Within BLYP, PbSiOSe2 (#19) is found to have an electron band mass of 0.65 m0.

Within HSE, KGaBiH (#156) is found to have an electron band mass of 0.03 m0.

Within TASK, KMnBiCl6 (P312) (remark: doubtful) is found to have an electron band mass of 2.16 m0.

Within DFT-LDA, C5FeO5 (#15) (pressure: 1.5 GPa) is found to have an electron band mass of 4.32 m0.

A sheet of Ge2Bi2Te5 was studied in HSE, where its electron band mass equals 0.10 m0.

An isolated sheet of SnMgSSe (strained +2.25% along both in-plane axes) was studied in vdW-DF-cx, where its electron band mass equals 0.22 m0.

Mg5BeNiO8 (Immm) was studied in HSE, where its electron band mass equals 0.90 m0.

Within DFT-LDA, Al2GaSe3 (C2/m) is found to have an electron band mass of 0.30 m0.

Within rVV10, C34H16 (#14) (-1.5% isotropic strain within the (001) plane) is found to have an electron band mass of 1.19 m0.

Within SCAN+rVV10, Si3TeO8 (#5) is found to have an electron band mass of 1.45 m0.

C3HClTe3 (#14) (pressure: 4 GPa) was studied in HSE06+D3(BJ), where its electron band mass equals 0.66 m0.

Bi2ScS4I (#12) was studied in HLE17 (remark: doubtful), where its electron band mass equals 1.19 m0.

Within r²SCAN, CsLi3Ta4S12 (#204) (remark: doubtful) is found to have an electron band mass of 0.15 m0.

Cs3VO4 (Imm2) was studied in r²SCAN, where its electron band mass equals 0.77 m0.

Within PBEsol+D3(BJ), zincblende beryllium sulphide (-2% isotropic strain within the (001) plane) is found to have an electron band mass of 0.35 m0.

Sn6H16O4P2 (#2) was studied in optB88-vdW, where its electron band mass equals 0.54 m0.

Within GGA-PBEsol, PbGeSi4N8 (#82) ([100]–[001] shear strain: +1.5%) is found to have an electron band mass of 0.40 m0.

beta-CuCNS (R3m) was studied in WC, where its electron band mass equals 0.51 m0.

Within HSE06+D3(BJ), C12H12S4 (#14) (pressure: 1 GPa) (remark: doubtful) is found to have an electron band mass of 5.30 m0.

O3-sodium cobalt oxide (uniaxial strain ∥ [1-100]: -0.5%) was studied in GLLB-SC (remark: doubtful), where its electron band mass equals 1.40 m0.

Within LAK, Cd5HgS3Te3 (#8) (-1.6% isotropic strain within the (001) plane) is found to have an electron band mass of 0.12 m0.

Within r²SCAN+D3(BJ)+SOC, CAtN (R3m) (on the lattice of CIN) is found to have an electron band mass of 0.87 m0.

Ag6AsPS6 (#146) was studied in r²SCAN, where its electron band mass equals 0.47 m0.

NaIn2GaI4 (#10) was studied in GGA-PBEsol, where its electron band mass equals 0.24 m0.